DFT results

AM05 run on CaFe2PbO6 (#123) (remark: doubtful: it includes the strain energy of another functional's geometry) finished: heat of formation = -1.6 eV/atom
PBE+D3(BJ) run on Bi2Te3-type In2Te3 (R-3m) finished: heat of formation = -0.2 eV/atom; vs experiment: In2Te3 (cubic, F-43m): formation enthalpy = -191 kJ/mol
WC run on NbW3S8 (#44) (remark: doubtful: it includes the strain energy of another functional's geometry) finished: heat of formation = -1.1 eV/atom
DFT-PBEsol run on PtGe2 (Pnnm) finished: heat of formation = -0.4 eV/atom
MACE-MPA-0 (machine-learned potential) run on rock-salt ZnO (Fm-3m), started as rocksalt finished: heat of formation = -1.4 eV/atom; vs experiment: ZnO (P63mc): formation enthalpy = -348.28 kJ/mol (298.15 K)
PET-MAD-S 1.6 (machine-learned potential) run on LaTe (#186) finished: heat of formation = -1.3 eV/atom; vs experiment: LaTe (Fm-3m): formation enthalpy = -279.2 kJ/mol (298 K, Knudsen effusion mass spectrometry)
optB86b-vdW run on VGa2 (#180) (remark: doubtful: it includes the strain energy of another functional's geometry) finished: heat of formation = 0.0 eV/atom
optB86b-vdW run on Mn3Co3GaGe (#99) finished: heat of formation = -0.1 eV/atom
DFT-PBEsol run on Zn2SnGeO6 (#146) (remark: doubtful: it includes the strain energy of another functional's geometry) finished: heat of formation = -1.6 eV/atom
DFT-PBEsol run on LiCrNbO4 (#95) finished: heat of formation = -2.2 eV/atom
DFT-r2SCAN run on GaPt7 (#225) (remark: doubtful: it includes the strain energy of another functional's geometry) finished: heat of formation = -0.2 eV/atom
DFT-PBE run on WMoO6 (P21/m) (remark: doubtful: it includes the strain energy of another functional's geometry) finished: heat of formation = -2.0 eV/atom
MACE-MPA-0 (machine-learned potential) run on ZrGe3O8 (#47) finished: heat of formation = -2.1 eV/atom
PET-OMat-S (machine-learned potential) run on Pd3AuCu4 (#25) finished: heat of formation = -0.1 eV/atom
DFT-PBEsol run on Hg3Cd4SeTe6 (#8) finished: heat of formation = -0.3 eV/atom
DFT-PBE run on HfFeAs (Pnma) finished: heat of formation = -0.7 eV/atom
rev-vdW-DF2 run on tetragonal TiH2 finished: heat of formation = -0.5 eV/atom; vs experiment: formation enthalpy = -144.3 kJ/mol (298.15 K)
PBE+D3 run on chalcopyrite LiInSe2 finished: heat of formation = -0.9 eV/atom
PET-MAD-S 1.6 (machine-learned potential) run on WZrTe4 (#187) (remark: doubtful: it includes the strain energy of another functional's geometry) finished: heat of formation = -0.5 eV/atom
DFT (LDA) run on InAl2P2As (P3m1) finished: heat of formation = -0.4 eV/atom
revPBE run on PbSrRu2O6 (#44) finished: heat of formation = -1.3 eV/atom
DFT-r2SCAN run on Tl2Y2S3O (#6) finished: heat of formation = -2.0 eV/atom
PW91 run on LiMnPO4 (#62) finished: heat of formation = -2.2 eV/atom
DFT-PBE run on Sn2Ge3Pb3 (#156) finished: heat of formation = 0.2 eV/atom